Simulation summary

Zr3CN [R-3], (0001) surface, 21.1 Å film by PBE -> work function 4.20 eV
(0 1 0)-oriented InAl5N6 surface [C2/m], slab thickness = 4.4 Å by LDA -> work function 4.62 eV